AuAsO4 (space group C2/c), (11-1) surface, ending in O (out of AsO2) over AsO (out of AsO2) and O by r2SCAN meta-GGA → outward shift δz of outer O atoms with respect to mid-slab -1.03 Å
zinc orthoarsenate (space group P2_1/c), (0 1 0) slab, outermost layer a half-occupied layer of Zn, subsurface O by r2SCAN meta-GGA → outward shift δz of outer Zn atoms with respect to mid-slab -0.78 Å
C2H4LiO5P (space group P2_1/c), (0 0 1) slab, outermost layer H, subsurface H (out of HO), O (out of HO), H, C, a half-occupied layer of O, P, a half-occupied layer of O, C, H (out of HO), O (out of HO), LiO and H by r2SCAN+rVV10 → outward shift δz of outer H atoms with respect to mid-slab 0.07 Å
C8H40N4O16P4 (space group P2_1/c), (0 1 0) slab, outermost layer H, subsurface H, CH (out of CH3), O (out of PO), H (out of H2N), O, HN (out of H2N), P (out of PO), 2 H (out of CH3), CHO and O by r2SCAN+rVV10 → outward shift δz of outer H atoms with respect to mid-slab -0.03 Å
Pb3SnTe4 (space group P4/mmm), (1 1 1) slab, outermost layer a half-occupied layer of SnTe, subsurface PbTe by r2SCAN+rVV10 → outward shift δz of outer Te atoms with respect to mid-slab -0.16 Å, outward shift δz of outer Sn atoms with respect to mid-slab -0.35 Å
La3Pd4 (space group R-3), (14-50) slab, outermost layer Pd, subsurface La by r2SCAN meta-GGA → outward shift δz of outer Pd atoms with respect to mid-slab -0.34 Å
Cu2Ho2In (space group P4/mbm), (1 0 0) slab, outermost layer Ho, subsurface Cu by r2SCAN meta-GGA → outward shift δz of outer Ho atoms with respect to mid-slab -0.16 Å
RuSc2Si2 (space group C2/m), (0 0 1) slab, outermost layer Sc, subsurface Si by r2SCAN meta-GGA → outward shift δz of outer Sc atoms with respect to mid-slab -0.03 Å